crystal	space group	method	remark	result
intermetallic WAl4	Cm	r2SCAN	-	bulk modulus B 126 GPa
scandium gold selenide Sc7Au2Se2	Imm2	r2SCAN	the magnetic order is undecided	largest site-resolved magnetic moment 0.26 μ_B; magnetisation μ0M 0.11 T; abs(P(EF)) 33 %; energy change from FM to the most stable non-FM ordering 1 meV per magnetic atom